Calculations on the lithium platinum fluoride LiPtF₆ (space group R-3) with PBEsol (remark: doubtful) yield a N(E) within ~0.4 eV of EF of 0.589 states/eV per atom.
With r2SCAN, we obtain for a neutral Th monovacancy (VTh) in thorium ruthenium germanide ThRu₂Ge₂ (space group I4/mmm) (25-atom supercell) a N(E) within ~0.4 eV of EF of 0.495 states/eV per atom.
With PBE, we obtain for In replacing Si (InSi) in WSiC₂ (space group P6₃mc) (1-in-8 replacement) a N(E) within ~0.4 eV of EF of 0.375 states/eV per atom.
Calculations on the tungsten rhenium boride WRe₃B₈ (space group Cm) with PBEsol yield a N(E) within ~0.4 eV of EF of 0.255 states/eV per atom.
With SCAN, we obtain for Y3InP2N2 (space group P4/mmm) a N(E) within ~0.4 eV of EF of 0.152 states/eV per atom.
Calculations on Ge replacing Sb (GeSb) (5-fold site) in lanthanum palladium antimonide LaPd₂Sb₂ (space group P4/nmm) (6.25% Ge doping) with PBEsol yield a N(E) within ~0.4 eV of EF of 0.415 states/eV per atom.
Calculations on Ti3Ta5C4 (space group P3m1) with r2SCAN yield a N(E) within ~0.4 eV of EF of 0.579 states/eV per atom.
Calculations on Cd substituting for Zn in C15 ZrZn2 (space group Fd-3m) (1 in 16) with r2SCAN (remark: doubtful) yield a N(E) within ~0.4 eV of EF of 0.924 states/eV per atom.